Simulation summary

Within Boltzmann equation in r²SCAN, MgHfO3 (R3c) is found to have a share of the lattice thermal conductivity that is tunnelling between modes at 300 K by the Boltzmann equation in r2SCAN of 2.00 %, a ratio of the best direction's lattice thermal conductivity to the worst's at 300 K by the Boltzmann equation in r2SCAN of 1.20, a lattice thermal conductivity in r2SCAN at 300 K in the worst direction of 11.3 W/(m K), a mean width of the phonons, as a share of their frequency, at 300 K by the Boltzmann equation in r2SCAN of 1.30 % and a mean lattice thermal conductivity at 300 K by the Boltzmann equation in r2SCAN of 12.07 W/(m K).
MnZn2Ga (P4/mmm) was studied in r2SCAN meta-GGA, where its density equals 7.59 g/cm³, its energy above competing phases equals -2 meV/atom, its cohesive energy equals 2.38 eV/atom and its states at Fermi level equals 0.31 per eV per atom.
Within r2SCAN meta-GGA, Zn2GeSe4 (I-4) is found to have a volume of 23.9 Å³ per atom.
Ti8N2H (C2/m) was studied in r2SCAN meta-GGA, where its volume equals 13.2 Å³ per atom.
Within r2SCAN meta-GGA, B2 MnNi is found to have a root-mean-square Fermi velocity of 6.19 10⁵ m/s, a plasma frequency along a of 6.34 eV, a plasma frequency along b of 6.34 eV and a plasma frequency along c of 6.34 eV.
orthorhombic CrVO4 (Cmcm) was studied in r²SCAN+U (remark: without scattering by spins), where its lattice thermal conductivity along a at 300 K by the Boltzmann equation in r2SCAN+U equals 29.21 W/(m K), its lattice thermal conductivity along b at 300 K by the Boltzmann equation in r2SCAN+U equals 26.45 W/(m K), its lattice thermal conductivity along c at 300 K by the Boltzmann equation in r2SCAN+U equals 29.07 W/(m K), its lattice thermal conductivity in its best direction at 300 K by the Boltzmann equation in r2SCAN+U equals 29.21 W/(m K) and its mean lattice thermal conductivity with one isotope of each element at 300 K by the Boltzmann equation in r2SCAN+U equals 28.39 W/(m K).
Au12HgSn6 (R-3) was studied in r²SCAN+rVV10, where its magnetic moment equals 0.00 μB per atom.
Ba6In2O (P21/c) was studied in r2SCAN meta-GGA (remark: without scattering by electrons or spins; metallic, and in good metals electrons carry most of the heat; the lattice part leaves out scattering by electrons, so may be too high), where its lattice thermal conductivity along a at 300 K by the Boltzmann equation in r2SCAN equals 0.36 W/(m K), its lattice thermal conductivity along b at 300 K by the Boltzmann equation in r2SCAN equals 0.34 W/(m K), its lattice thermal conductivity along c at 300 K by the Boltzmann equation in r2SCAN equals 0.33 W/(m K), its mean lattice thermal conductivity with one isotope of each element at 300 K by the Boltzmann equation in r2SCAN equals 0.34 W/(m K) and its lattice thermal conductivity in its best direction at 300 K by the Boltzmann equation in r2SCAN equals 0.36 W/(m K).
Rb4Ni3F10 (I4/mmm) was studied in r²SCAN+U, where its largest atomic moment equals 1.75 μB, its magnetisation equals 0.00 T and its lead of parallel spins over the best other order equals -56 meV per magnetic atom.
Within rev-vdW-DF2, Re2C (P63/mmc) is found to have a volume of 11.6 Å³ per atom.
CaNi3Zn2 (P6/mmm) was studied in r2SCAN meta-GGA, where its resistivity at 300 K of a square wire 8 nm wide in r2SCAN, with any correction for spin-orbit coupling equals 9.5 μΩ cm, its Drude lifetime of the electrons at 300 K equals 18.5 fs, its phonon-limited resistivity at 77 K by Ziman's formula in r2SCAN, with any correction for spin-orbit coupling equals 1.83 μΩ cm, its plasma energy in r2SCAN equals 4.85 eV, its rise of the phonon-limited resistivity with temperature at 300 K in r2SCAN, with any correction for spin-orbit coupling equals 0.359 % per K and its ratio of the highest to the lowest resistivity by direction in r2SCAN, with any correction for spin-orbit coupling equals 4.88.
Sr2Co(SO3)3 (P-1) was studied in r²SCAN+U, where its magnetic moment equals 0.00 μB per atom.
Within HSE06 hybrid DFT, Cu2ZnGeTe3S (Cm) is found to have a magnetic moment of 0.00 μB per atom.
Within r²SCAN+rVV10, I-Cu2WSe4 is found to have a lattice thermal conductivity along a at 300 K by the Boltzmann equation in r2SCAN of 6.25 W/(m K), a lattice thermal conductivity along b at 300 K by the Boltzmann equation in r2SCAN of 6.25 W/(m K), a lattice thermal conductivity along c at 300 K by the Boltzmann equation in r2SCAN of 1.32 W/(m K), a free path beyond which half of the heat is carried at 300 K by the Boltzmann equation in r2SCAN of 49.8 nm, a mean lattice thermal conductivity with one isotope of each element at 300 K by the Boltzmann equation in r2SCAN of 4.69 W/(m K) and a share of the heat-carrying phonons' scattering that is by four-phonon collisions at 300 K by the Boltzmann equation in r2SCAN of 11.4 %.
Within r²SCAN+rVV10, CuAlSiSe4 (I-4) is found to have a density of 4.52 g/cm³, an energy above competing phases of 1 meV/atom and a cohesive energy of 3.99 eV/atom. Experimentally, CuAlSiSe4 (tetragonal) has a density of 4.23 g/cm³.
SrO3 (Aea2) was studied in r²SCAN+rVV10, where its volume equals 14.0 Å³ per atom.